{"compound": "monoclinic PoSe2", "space_group": "C2/m", "method": "rVV10", "formation energy per atom [eV atom⁻¹]": -0.06}
{"compound": "Ga7N2P4As", "space_group": "R3m", "method": "r2SCAN+D3(BJ)-ATM", "formation energy per atom [eV atom⁻¹]": -0.32}
{"compound": "Zr6CSb", "space_group": "R-3", "system": "on the lattice of Ti6CSb", "method": "TM", "mean density of states in a window of roughly ±0.2 eV centred on E_F [states/eV per atom]": 0.778}
{"compound": "monoclinic In2AlP2Sb", "space_group": "Cm", "method": "AK13", "effective mass of electrons [m₀]": 0.16}
{"compound": "tetragonal Rb2NaAsBr2Cl4", "space_group": "I4/mmm", "method": "r²SCAN", "remark": "doubtful", "hole conductivity effective mass (directional harmonic mean) [m₀]": 2.401}
{"compound": "HfSiO4", "space_group": "I41/amd", "system": "+3% shear strain between [110] and [001]", "method": "r²SCAN", "strain energy E_s [meV/atom]": 3.562, "stress in shear [GPa]": 3.584}
{"compound": "tetragonal ordered Sr0.5Ca0.5O", "space_group": "I4_1/amd", "method": "HSEsol", "calculated E_gap [eV]": 4.92}
{"compound": "Sr4ZnMg", "space_group": "P4/mmm", "method": "SG4", "mean density of states in a window of roughly ±0.2 eV centred on E_F [states/eV per atom]": 0.893}
{"compound": "CsNa2P", "space_group": "R-3m", "method": "GGA-PBEsol", "C33 [GPa]": 17.58, "C44 [GPa]": 5.47, "ν_H": 0.213, "v_L (polycrystal) [km/s]": 3.163, "transverse acoustic velocity v_T in polycrystalline form [km/s]": 1.909, "Debye characteristic temperature from elastic data [K]": 198.9}
{"compound": "tetragonal BaAgC2", "space_group": "P4/mmm", "method": "GGA-PBEsol", "free-carrier plasma energy averaged over all directions [eV]": 3.328, "in-plane Drude plasma frequency [eV]": 3.468, "Drude ħω_p (c-axis component) [eV]": 3.028, "product of resistivity and electron mean free path, averaged over directions [10⁻¹⁶ Ω m²]": 14.24, "in-plane ρλ product [10⁻¹⁶ Ω m²]": 13.46, "ρλ along the c-axis [10⁻¹⁶ Ω m²]": 16.12}
{"compound": "orthorhombic LaGaSi", "space_group": "Pmmm", "method": "HSE12+SOC", "atomic volume [Å^3/atom]": 22.3}
{"compound": "rhombohedral CsI2Cl", "space_group": "R-3m", "method": "HSE", "calculated E_gap [eV]": 2.37}
{"compound": "PbCdTe2", "space_group": "P3m1", "method": "rVV10", "formation energy per atom [eV atom⁻¹]": -0.29}
{"compound": "trigonal In3N2P", "space_group": "P3m1", "system": "[11-20] axis strained uniaxially by +2%", "method": "r²SCAN", "average transverse strain [%]": -0.617}
{"compound": "tetragonal YFe2P2", "space_group": "I4/mmm", "method": "PBEsol+DMFT", "largest lasting magnetic moment of any d shell in the paramagnetic regime [Bohr magnetons]": 0.115, "largest instantaneous d-electron local moment [Bohr magnetons]": 1.650, "mass enhancement factor": 1.232}
{"compound": "ZrS2", "space_group": "P63mc", "system": "on the lattice of VS2", "lab value": "unstrained ZrS2 (1T, P-3m1): band gap 1.68 eV", "method": "HSE", "calculated E_gap [eV]": 0.00}
{"compound": "monoclinic ordered AlSe0.5S0.5", "space_group": "Cm", "method": "PBEsol+D3", "calculated E_gap [eV]": 1.35}
{"compound": "rhombohedral CsNa2Au3Bi2", "space_group": "R-3m", "method": "LAK", "remark": "doubtful: it relaxed to a cell whose proportions differ from the given one's by over 8%", "hole conductivity effective mass (directional harmonic mean) [m₀]": 0.265}
{"compound": "orthorhombic Eu2Mg4AgAu", "space_group": "Amm2", "method": "GGA-PBEsol", "mass per unit volume [g/cm³]": 6.075, "mean nearest-neighbor separation [Å]": 2.892, "lattice constant a [Å]": 8.285, "b [Å]": 4.376, "lattice parameter c [Å]": 10.65, "mean Au–neighbor distance (9 nearest neighbors) [Å]": 2.926}
{"compound": "rhombohedral Sr3Sc4O9", "space_group": "R-3", "method": "EV93", "hole conductivity effective mass (directional harmonic mean) [m₀]": 1.234}
{"compound": "B5PAsSb3", "space_group": "R3m", "system": "-1.5% biaxial strain in the (10-10) plane", "method": "PBEsol+D3(BJ)", "calculated E_gap [eV]": 0.35}
{"compound": "monoclinic InAlTe3", "space_group": "P2_1/m", "method": "GGA-PBEsol", "lowest optical phonon frequency at Γ (imaginary shown as negative) [cm^-1]": 19.66}
{"compound": "trigonal ZrSnPtS6", "space_group": "P3m1", "method": "LC-ωPBE", "calculated E_gap [eV]": 5.80}
{"compound": "rhombohedral IrCuAl4", "space_group": "R-3m", "method": "optB86b-vdW", "formation energy per atom [eV atom⁻¹]": -0.45}